Computed values

| crystal | space group | case | method | remark | result |
|---|---|---|---|---|---|
| V_O + S near the interface of a-SiO2 on a-InGaZnO4 (model 2) | - | 0.5 Å into the amorphous InGaZnO4 from interface 1 | HSE06 | one site in one model | net spin magnetic moment in charge state +1 1 μB; S–Si bond length, the shortest bond of the S atom, in charge state +1 2.219 Å; IAO partial charge on S (charge state +1) -0.27 e; largest Hirshfeld atomic magnetic moment, on S, in charge state +1 0.72 μB |
| α-Ga2O3 | R-3c, rhombohedral | iron interstitial defect (Fe_i), charge +2, 4 unpaired electrons, no free-carrier scattering, 1e20 defects/cm³, 300 K, relaxation-time approximation | PBEsol (partly with r2SCAN force constants) + T-matrix and Boltzmann transport | the same calculation in r2SCAN missed its lab check on dopants that give free carriers; the defect's scattering is probably a little low; leaves out scattering by the defect's spin or reorientation | 50% accumulation frequency of the lattice thermal conductivity 2.2 THz; MFP at the 50% point of the phonon thermal conductivity accumulation function 54 nm |